Simulation summary

Q: What does r²SCAN give for La10Sn4N3 (I4/mmm, no. 139)?
A: The ε_2^inter(3 eV) is 11 and the ε_2^inter(5 eV) is 8.3.

Task: estimate the r²SCAN result for AuCu3-type HoGa3.
Answer: ε_2^inter(0.5 eV) 59, ε_2^inter(0.75 eV) 24, ε_2^inter(1 eV) 17, ε_2^inter(1.25 eV) 30, ε_2^inter(1.5 eV) 43 and ε_2^inter(2 eV) 34

Q: What does r²SCAN give for MgMnNi4 (F-43m)?
A: The ε_2^inter(0.5 eV) is 139, the ε_2^inter(0.75 eV) is 65, the ε_2^inter(1 eV) is 44, the ε_2^inter(1.25 eV) is 32, the ε_2^inter(1.5 eV) is 24 and the ε_2^inter(2 eV) is 16.

Task: estimate the r2SCAN+rVV10 result for Y4GaI5 (C2/m, no. 12).
Answer: ε_2^inter(3 eV) 4.9 and ε_2^inter(5 eV) 2.8

Task: estimate the r²SCAN result for V5P3 (P6_3/mcm, no. 193).
Answer: ε_2^inter(3 eV) 13 and ε_2^inter(5 eV) 10

Q: What does r²SCAN give for MoPt6Cu (P4/mmm, no. 123)?
A: The ε_2^inter(3 eV) is 18 and the ε_2^inter(5 eV) is 5.7.

Task: estimate the r²SCAN result for MgIn3Sn3 (R-3).
Answer: ε_2^inter(3 eV) 6.1 and ε_2^inter(5 eV) 1.3

Q: What does r²SCAN give for YNi2Zn5 (Immm, no. 71)?
A: The ε_2^inter(3 eV) is 12 and the ε_2^inter(5 eV) is 6.1.

Q: What does r²SCAN give for Y4NiAg3 (P4/mmm, no. 123)?
A: The ε_2^inter(0.5 eV) is 55, the ε_2^inter(0.75 eV) is 37, the ε_2^inter(1 eV) is 20, the ε_2^inter(1.25 eV) is 11, the ε_2^inter(1.5 eV) is 6.5 and the ε_2^inter(2 eV) is 7.1.

Task: estimate the r²SCAN result for BaPd2As2 (I4/mmm, no. 139).
Answer: ε_2^inter(3 eV) 9.4 and ε_2^inter(5 eV) 7.5

Task: estimate the r²SCAN result for Y6SbAs2S3 (C2/m, no. 12).
Answer: ε_2^inter(0.5 eV) 31, ε_2^inter(0.75 eV) 7.5, ε_2^inter(1 eV) 3.4, ε_2^inter(1.25 eV) 1.9, ε_2^inter(1.5 eV) 1.7 and ε_2^inter(2 eV) 3.0

Task: estimate the r²SCAN result for La3Ni3Ir (Cmcm, no. 63).
Answer: ε_2^inter(3 eV) 16 and ε_2^inter(5 eV) 7.2

Q: What does r²SCAN give for ScAuIn2 (I4/mmm, no. 139)?
A: The ε_2^inter(0.5 eV) is 60, the ε_2^inter(0.75 eV) is 66, the ε_2^inter(1 eV) is 56, the ε_2^inter(1.25 eV) is 45, the ε_2^inter(1.5 eV) is 41 and the ε_2^inter(2 eV) is 23.

Task: estimate the r²SCAN result for TaRu2Be (Fm-3m, no. 225).
Answer: ε_2^inter(3 eV) 18 and ε_2^inter(5 eV) 12

Q: What does r²SCAN give for MgIr2Si2 (P4/nmm, no. 129)?
A: The ε_2^inter(3 eV) is 12 and the ε_2^inter(5 eV) is 7.0.

Task: estimate the r²SCAN result for ZnGa2AlAs4 (I-42m, no. 121).
Answer: ε_2^inter(3 eV) 5.3 and ε_2^inter(5 eV) 15

Task: estimate the r²SCAN result for Ca2SnSbN (P4/mmm, no. 123).
Answer: ε_2^inter(0.5 eV) 33, ε_2^inter(0.75 eV) 32, ε_2^inter(1 eV) 31, ε_2^inter(1.25 eV) 25, ε_2^inter(1.5 eV) 22 and ε_2^inter(2 eV) 15

Task: estimate the r2SCAN+rVV10 result for EuSn2P2 (R-3m, no. 166).
Answer: ε_2^inter(3 eV) 19 and ε_2^inter(5 eV) 10

Task: estimate the r²SCAN result for CoNiPt (I4mm, no. 107).
Answer: ε_2^inter(3 eV) 12 and ε_2^inter(5 eV) 5.4

Task: estimate the r²SCAN result for ScZrNiSi2 (C2/m, no. 12).
Answer: ε_2^inter(3 eV) 14 and ε_2^inter(5 eV) 9.6

Task: estimate the r²SCAN result for HfPd2Zn (I4/mmm).
Answer: ε_2^inter(3 eV) 16 and ε_2^inter(5 eV) 11

Q: What does r2SCAN+rVV10 give for Ca2SbSe (C2/m, no. 12)?
A: The ε_2^inter(0.5 eV) is 1.4, the ε_2^inter(0.75 eV) is 4.3, the ε_2^inter(1 eV) is 7.8, the ε_2^inter(1.25 eV) is 5.8, the ε_2^inter(1.5 eV) is 2.6 and the ε_2^inter(2 eV) is 1.6.

Task: estimate the r²SCAN result for NbPdZn2 (P4/mmm, no. 123).
Answer: ε_2^inter(0.5 eV) 38, ε_2^inter(0.75 eV) 43, ε_2^inter(1 eV) 41, ε_2^inter(1.25 eV) 38, ε_2^inter(1.5 eV) 22 and ε_2^inter(2 eV) 11

Q: What does r²SCAN give for Y3Cu4Ge2Si2 (Immm, no. 71)?
A: The ε_2^inter(3 eV) is 17 and the ε_2^inter(5 eV) is 9.7.